First-principles data

r2SCAN+rVV10 predicts that the reaction O-H* + Ru(EtCp)(dmpd) → O-Ru(EtCp)* + Hdmpd (Ru(EtCp)(dmpd) = (2,4-dimethylpentadienyl)(ethylcyclopentadienyl)ruthenium) on methylated amorphous SiO2 with 2.8 Si-CH3/nm² and 1.4 OH/nm² (model of SiOCH) (1.45 nm² supercell) (remark: this method missed its lab check on barriers; one patch of a glass that a learned potential made; the saddle may be that of another motion; the slab may have a lower form) has a transition-state energy relative to the adsorbed state of 1.40 eV and a TS energy relative to separated reactants of 0.43 eV.
ωB97M-V//r2SCAN+rVV10 gives the reaction O-H* + AsH3 → O-AsH2* + H2 on a-Al2O3 with an OH site density of 7.2 sites/nm² (1.11 nm² supercell) (remark: r2SCAN+rVV10 missed its lab check on barriers; a lower path may exist; one patch of a glass that a learned potential made; the slab has a lower form) a transition-state energy relative to the adsorbed state of 2.23 eV and a TS energy relative to separated reactants of 1.82 eV.